Computed values

Calculations on BTaO4 (I41/amd, tetragonal) with PBEsol yield a ΔHf of -2.79 eV/atom.